Calculated properties

DFT (r2SCAN) gives Li2GeS3 [P6_1, no. 169] an electron DOS mass of 1.86 m_0, a hole DOS mass of 1.91 m_0, a minimum interband spacing to the next-higher band over near-edge electron states of 0.26 eV, a minimum directional electron effective mass of 0.43 m_0, a m*e along the heaviest axis of 2.20 m_0 and a magnitude of the exchange splitting of the conduction band edge of 0.00 eV.
DFT (r2SCAN) gives Hf2(CN2)N2 [P-3m1] an electron DOS mass of 1.78 m_0, a hole DOS mass of 4.11 m_0, a minimum interband spacing to the next-higher band over near-edge electron states of 1.15 eV, a minimum directional electron effective mass of 0.65 m_0, a m*e along the heaviest axis of 3.78 m_0 and a magnitude of the exchange splitting of the conduction band edge of 0.00 eV.
DFT (r2SCAN) predicts that CaB3O5(OH) [Pna21] has an electron DOS mass of 0.66 m_0, a hole DOS mass of 10.14 m_0, a minimum interband spacing to the next-higher band over near-edge electron states of 0.36 eV, a minimum directional electron effective mass of 0.65 m_0, a m*e along the heaviest axis of 0.72 m_0 and a magnitude of the exchange splitting of the conduction band edge of 0.00 eV.
DFT (r2SCAN) predicts that Ag2KSbS4 [I-42m, no. 121] has an electron DOS mass of 0.27 m_0, a hole DOS mass of 0.67 m_0, a minimum interband spacing to the next-higher band over near-edge electron states of 2.11 eV, a minimum directional electron effective mass of 0.27 m_0, a m*e along the heaviest axis of 0.32 m_0 and a magnitude of the exchange splitting of the conduction band edge of 0.00 eV.
DFT (r2SCAN) gives Sn4Ge4SeS7 [P2_1, no. 4] an electron DOS mass of 0.53 m_0, a hole DOS mass of 0.74 m_0, a minimum interband spacing to the next-higher band over near-edge electron states of 0.02 eV, a minimum directional electron effective mass of 0.30 m_0, a m*e along the heaviest axis of 0.60 m_0 and a magnitude of the exchange splitting of the conduction band edge of 0.00 eV.